Simulation summary

| compound | space group | theory | result |
|---|---|---|---|
| Bi<sub>2</sub>Mg<sub>4</sub>O<sub>9</sub> | #165 | r2SCAN | mean Bi on-site force constant 476 N/m; mean Mg on-site force constant 157 N/m; mean O on-site force constant 193 N/m |
| SrMgSbF | #129 | r2SCAN | ΔH<sub>f</sub> -2.15 eV atom⁻¹ |